First-principles data

| compound | symmetry | functional | density of electronic states g(E) within roughly 0.2 eV on either side of the Fermi level [states/eV per atom] | near-E_F spin polarization [%] | highest spin magnetic moment among all atomic sites [μB] |
|---|---|---|---|---|---|
| FePtNi6 | No. 123 | PBE | 1.194 | -62.20 | 2.802 |